First-principles data

At the DFT (PBEsol) level, ZnNa2O2 (space group I4/mmm) shows a wavenumber of the lowest-lying optical phonon at the Brillouin zone centre (negative if imaginary) of 114.9 cm-1, an average ε_∞ of 3.286, an orientation-averaged phonon thermal conductivity at 300 K of 4.688 W/(m·K), a phonon thermal conductivity perpendicular to the c-axis at 300 K of 4.378 W/(m·K), a lattice thermal conductivity κ_L along c at 300 K of 5.306 W/(m·K) and a mean phonon thermal conductivity κ_ph at 300 K, excluding phonon-isotope scattering of 4.770 W/(m·K).
According to r2SCAN meta-GGA, FrRb3I4 (space group Cmmm) (on the lattice of FrK3I4) has a wavenumber of the lowest-lying optical phonon at the Brillouin zone centre (negative if imaginary) of 16.90 cm-1, an average ε_∞ of 2.795 and a n_avg (long-wavelength limit, mean over directions) of 1.672.
At the r2SCAN meta-GGA level, Mo2W2Si7Ge (space group I4mm) (at 3 GPa) shows a volumetric strain of -1.318 %.
At the HSE06 hybrid DFT level, Ga4InCuTe8 (space group P-42m) shows a calculated electronic band gap of 1.06 eV.
At the HSE06 hybrid DFT level, InAlGaB2N5 (space group Cm) (-2.4% biaxial strain in the (001) plane) shows a calculated minimum direct band gap of 3.280 eV.
At the SevenNet-l3i5 (machine-learned potential) level, Ga3NiLa (space group I-4m2) shows a cell volume per atom of 18.9 Å^3/atom.
At the r2SCAN+D3(BJ)-ATM level, LaSrAsS (space group R3m) shows a cell volume per atom of 28.7 Å^3/atom.
At the RS-DDH level, Ga3PAs2 (space group P3m1) (+1.5% uniaxial strain along [0001]) shows a calculated electronic band gap of 1.23 eV.
According to DFT (PBEsol), Ga4Cu2Fe (space group I4/mmm) (-2% biaxial strain in the (100) plane) (remark: without LO-TO splitting) has a highest-frequency Γ mode without LO–TO splitting of 320 cm-1.
According to DFT (PBEsol), Ga2Zn2MgO6 (space group R3m) has an ε(0) of 11.8.
At the r2SCAN meta-GGA level, Mg2YSi2 (space group C2/m) shows an electron-phonon coupling constant λ of 0.422 and an electron mean free path at 300 K of 7.801 nm.
According to HISS, MgYGaO4 (space group Imma) (on the lattice of MgScGaO4) has a calculated minimum direct band gap of 5.974 eV.
At the HSE06 hybrid DFT level, GaIn4P4As (space group I-4m2) shows an E_form of -0.35 eV atom⁻¹.
At the GW (G0W0 from PBE) level, SrZn2As2 (space group P-3m1) shows a calculated minimum direct band gap of 0.924 eV.
According to DFT (PBEsol), TiFe3Si2 (space group P-3m1) (remark: doubtful) has an electron band mass of 1.70 mₑ.
At the DFT (PBEsol) level, Be4NaAs3 (space group R-3m) shows an a of 3.758 Å, a cell parameter along the c axis of 31.04 Å, a density ρ of 3.724 g/cm³ and a mean nearest-neighbour distance of 2.315 Å.
According to r2SCAN+rVV10, GeSb2S2Te2 (space group R3m) (+2.4% shear strain between [11-20] and [0001]) (remark: without LO-TO splitting) has a highest-frequency Γ mode without LO–TO splitting of 249 cm-1.
According to WC, Zn2SrCs2S4 (space group C2/m) (remark: doubtful) has a harmonic average of the effective mass of holes over crystal directions of 0.846 mₑ.
At the r2SCAN meta-GGA level, MgCaBa (space group I4mm) shows an E_form of -0.03 eV atom⁻¹.
According to GAM, Sr2Ba2P2O (space group I4/mmm) has a harmonic average of the effective mass of holes over crystal directions of 0.357 mₑ, a G_H of 28.31 GPa, a modulus of elasticity (Hill average) of 69.85 GPa, a second-order elastic constant C11 of 93.44 GPa and a second-order elastic constant C12 of 20.53 GPa.
According to HSE06 hybrid DFT, ZnS (space group P63mc) (+1% uniaxial strain along [1-100]) has a calculated minimum direct band gap of 3.242 eV, an energy difference ΔE with respect to the unstrained lattice of 0.597 meV per atom and a σ (uniaxial, tension positive) of 0.977 GPa. Measurements on unstrained ZnS (sphalerite, F-43m) find a band gap of 3.54 eV (298 K).
At the r2SCAN meta-GGA level, Ga2CaO4 (space group P21/m) (on the lattice of CaAl2O4) shows a wavenumber of the lowest-lying optical phonon at the Brillouin zone centre (negative if imaginary) of 150.4 cm-1, an average ε_∞ of 3.553 and a n_avg (long-wavelength limit, mean over directions) of 1.885. Experimentally, unstrained Ga2CaO4 (phase not stated) has a refractive index of 1.778 (at 589 nm, greatest principal value).
At the HSE06 hybrid DFT level, Fe2LaSi (space group R-3m) shows a net magnetic moment μ of 1.17 μB per atom.
According to vdW-DF-cx, CdHg2SnTe4 (space group I-4) has an E_form of -0.07 eV atom⁻¹.